Computed values

Within PET-MAD-S 1.6 (machine-learned potential), cubic CaHe₂HfF₆ (space group Fm3̄m, no. 225) is found to have an E_f of -3.26 eV atom⁻¹.

Within PBEsol+D3, tetragonal CdAs₂ (space group I4₁22, no. 98) is found to have a theoretical lowest direct band-gap energy E_dir of 0.786 eV.

Within vdW-DF3-opt1, monoclinic BaSrPb₄As₄ (space group P2/m, no. 10) is found to have a lowest Γ-point phonon frequency excluding acoustic modes (imaginary reported as negative) of 44.09 cm-1.

tetragonal Sc₂HfInC (space group P4/mmm, no. 123) was studied in MACE-MPA-0 (machine-learned potential), where its E_f equals -0.63 eV atom⁻¹.

Within r2SCAN meta-GGA, orthorhombic YNi₃Al₂ (space group Cmmm, no. 65) (same cell size and shape as YNi₃Ga₂) is found to have a mean NN distance of 2.531 Å and a mean bond length between the Al site and its 8 nearest neighbours of 2.497 Å.

Within DFT (PBEsol), tetragonal Mn₃Fe₂ (space group P4/mmm, no. 123) is found to have a C13 of 216.4 GPa, a C33 of 294.9 GPa, a C44 of 167.3 GPa, a highest spin magnetic moment among all atomic sites of 1.747 μ_B, a Poisson's ratio (Voigt–Reuss–Hill average) of 0.319 and an aggregate compressional wave velocity V_P of 6.588 km/s.

trigonal ordered ZnS₀.₈Te₀.₂ (space group P3m1, no. 156) (-2% uniaxial strain parallel to [11̄00]) was studied in DFT (PBEsol), where its mean atomic volume equals 20.7 Å³ per atom.

tetragonal MnGaGe (space group P4/nmm, no. 129) (under biaxial strain of -3.6% in the (100) plane) was studied in HSE06 hybrid DFT (remark: doubtful; without LO-TO splitting), where its maximum zone-center phonon frequency (no LO-TO splitting) equals 273 cm-1.

Within DFT (PBEsol), hexagonal Mg₄Pt₂GaGe (space group P6̄m2, no. 187) is found to have a compression modulus of 97 GPa.

Within r2SCAN meta-GGA, Al7P4As2Sb (space group R3m) (remark: without LO-TO splitting) is found to have a maximum zone-center phonon frequency (no LO-TO splitting) of 467 cm-1.

Within DFT-LDA, hexagonal ZnTe (space group P6₄22, no. 181) (uniaxial strain ∥ [0001]: +2.25%, transverse dimensions constant) is found to have a strain energy E_s of 3.910 meV/atom and a uniaxial stress (tension positive) of 2.231 GPa.

monoclinic Rb₂InAlS₄ (space group P2/m, no. 10) was studied in r2SCAN meta-GGA, where its crystallographic density D_x equals 3.880 g/cm^3, its mean NN distance equals 2.708 Å, its lattice parameter along the a axis equals 6.576 Å, its lattice parameter b equals 3.790 Å, its unit-cell edge length c equals 7.879 Å and its lattice parameter β (conventional cell) equals 106.0 degrees.

Within r²SCAN+rVV10, cubic NiSnGe (space group F4̄3m, no. 216) (remark: doubtful) is found to have an average DOS within approximately ±0.4 eV of the Fermi level of 0.322 states/eV per atom.

Within r²SCAN+rVV10, Sn6As5P (space group Cm) is found to have a highest Gamma-point phonon wavenumber of the calculated cell of 301.3 cm-1 and a mixing energy relative to SnP and SnAs in the C2/m structure of 1.695 meV/atom.

monoclinic Cd₂Hg₂SeS₂Te (space group Pm, no. 6) (+1% uniaxial strain parallel to [010]) was studied in r2SCAN meta-GGA, where its mean atomic volume equals 28.9 Å³ per atom.

Within r²SCAN+D3(BJ)-ATM, monoclinic Zn₅HgO₆ (space group C2/m, no. 12) is found to have a theoretical lowest direct band-gap energy E_dir of 0.330 eV.